First-principles data

Formula & Space group & Method & Computed band gap [eV] \\
\hline
Li2SOH2 & Pm & DSH & 6.29 \\